Calculated properties

Bi11Co2O20 in P1, #1 by r2SCAN+U → first-neighbor distance r(Co–O) 1.76 Å, first-neighbor distance r(Bi–O) 2.05 Å
C6H12O6 in P-1, #2 by r2SCAN+rVV10 → first-neighbor distance r(H–O) 0.98 Å, first-neighbor distance r(C–H) 1.10 Å
Ac2NSBr in C2/m by r2SCAN+rVV10 → first-neighbor distance r(Ac–N) 2.46 Å, first-neighbor distance r(Ac–S) 2.97 Å, first-neighbor distance r(Ac–Br) 3.27 Å
Sr2YbRuO6 in P21/c by r2SCAN → first-neighbor distance r(Ru–O) 1.95 Å, first-neighbor distance r(Yb–O) 2.18 Å, first-neighbor distance r(Sr–O) 2.54 Å
CaAu11Sn in C2/m, #12 by r2SCAN → nearest-neighbour Au–Au distance 2.75 Å, first-neighbor distance r(Au–Sn) 2.78 Å, first-neighbor distance r(Ca–Au) 3.30 Å
PdAgAuAl in P4mm, #99 by r2SCAN → first-neighbor distance r(Pd–Al) 2.54 Å, first-neighbor distance r(Au–Al) 2.70 Å, first-neighbor distance r(Pd–Ag) 2.88 Å
MgCu4P2 in R-3m, #166 by r2SCAN → first-neighbor distance r(Cu–P) 2.30 Å, first-neighbor distance r(Mg–P) 2.83 Å
Ba2WS5 in I4mm, #107 by r2SCAN+rVV10 → first-neighbor distance r(W–S) 2.13 Å, first-neighbor distance r(Ba–S) 3.26 Å
Na3AgH4 in Pmn21 by r2SCAN → first-neighbor distance r(Ag–H) 1.83 Å, first-neighbor distance r(Na–H) 2.17 Å
Ca3AgIn in Cmcm, #63 by r2SCAN → first-neighbor distance r(Ca–In) 3.21 Å, first-neighbor distance r(Ca–Ag) 3.23 Å
Ra2PtH6 in Cmce, #64 by r2SCAN → first-neighbor distance r(Pt–H) 1.65 Å, first-neighbor distance r(Ra–H) 2.73 Å
Zr5Rh6Zn in Immm by r2SCAN → first-neighbor distance r(Zr–Rh) 2.72 Å, first-neighbor distance r(Rh–Zn) 2.81 Å
Cs2Sr2PuO6 in C2/m, #12 by r2SCAN → first-neighbor distance r(Pu–O) 2.08 Å, first-neighbor distance r(Sr–O) 2.50 Å, first-neighbor distance r(Cs–O) 3.02 Å
RaSeS2 in P-42_1m, #113 by r2SCAN+rVV10 → first-neighbor distance r(Se–S) 2.23 Å, first-neighbor distance r(Ra–S) 3.33 Å
Ti3Pd4Si4 in Immm, #71 by r2SCAN → first-neighbor distance r(Pd–Si) 2.33 Å, first-neighbor distance r(Ti–Si) 2.72 Å
LaYPtGa in Amm2, #38 by r2SCAN → first-neighbor distance r(Pt–Ga) 2.66 Å, first-neighbor distance r(La–Pt) 2.89 Å, first-neighbor distance r(Y–Ga) 3.00 Å
VAuGa in C2/m, #12 by r2SCAN → first-neighbor distance r(Au–Ga) 2.63 Å, first-neighbor distance r(V–Ga) 2.68 Å, nearest-neighbour V–V distance 2.71 Å
Ag3Au4Ge in I4/mmm, #139 by r2SCAN → first-neighbor distance r(Ag–Au) 2.87 Å, first-neighbor distance r(Au–Ge) 2.87 Å
CuAgAu2 in Pmm2, #25 by r2SCAN → first-neighbor distance r(Ag–Au) 2.77 Å, first-neighbor distance r(Cu–Au) 2.80 Å
CaNbRu2 in P4/mmm, #123 by r2SCAN → first-neighbor distance r(Nb–Ru) 2.68 Å, first-neighbor distance r(Ca–Ru) 3.02 Å
Mg4Pd2CuAg in R-3m, #166 by r2SCAN → first-neighbor distance r(Mg–Cu) 2.70 Å, first-neighbor distance r(Mg–Pd) 2.71 Å, first-neighbor distance r(Mg–Ag) 2.78 Å
Cs2SnP2Se6 in P2_1/c, #14 by r2SCAN+rVV10 → first-neighbor distance r(P–Se) 2.15 Å, first-neighbor distance r(Sn–Se) 2.76 Å, first-neighbor distance r(Cs–Se) 3.61 Å
Ca2Pd3Ga4 in Fmmm, #69 by r2SCAN → first-neighbor distance r(Pd–Ga) 2.57 Å, first-neighbor distance r(Ca–Ga) 3.14 Å
Zr2Ni3CuIn2 in P3m1, #156 by r2SCAN → first-neighbor distance r(Ni–Cu) 2.50 Å, first-neighbor distance r(Ni–In) 2.57 Å, nearest-neighbour Ni–Ni distance 2.57 Å, first-neighbor distance r(Zr–Ni) 2.66 Å
Ca5Sn2Sb in I4/mcm, #140 by r2SCAN → nearest-neighbour Sn–Sn distance 2.93 Å, first-neighbor distance r(Ca–Sn) 3.21 Å, first-neighbor distance r(Ca–Sb) 3.42 Å
Sr2AlTiS5 in Cmc2_1, #36 by r2SCAN → first-neighbor distance r(Al–S) 2.20 Å, first-neighbor distance r(Ti–S) 2.35 Å, first-neighbor distance r(Sr–S) 2.98 Å
Pd8Cu2Au3 in P2/m, #10 by r2SCAN → nearest-neighbour Cu–Cu distance 2.39 Å, first-neighbor distance r(Pd–Cu) 2.53 Å, first-neighbor distance r(Pd–Au) 2.73 Å, nearest-neighbour Au–Au distance 2.80 Å
Mg5CrS6 in C2/m, #12 by r2SCAN → first-neighbor distance r(Cr–S) 2.48 Å, first-neighbor distance r(Mg–S) 2.56 Å
Y12Ni5Zn in Immm by r2SCAN → nearest-neighbour Ni–Ni distance 2.35 Å, first-neighbor distance r(Y–Ni) 2.70 Å, first-neighbor distance r(Y–Zn) 3.27 Å
RhPtP in Pcca by r2SCAN → first-neighbor distance r(Rh–P) 2.36 Å, first-neighbor distance r(Pt–P) 2.42 Å
LaIrCuZn in R3m, #160 by r2SCAN → first-neighbor distance r(Ir–Zn) 2.52 Å, first-neighbor distance r(Cu–Zn) 2.56 Å, first-neighbor distance r(La–Cu) 2.87 Å
Ta4VS8 in P63/mmc by r2SCAN → first-neighbor distance r(V–S) 2.44 Å, first-neighbor distance r(Ta–S) 2.45 Å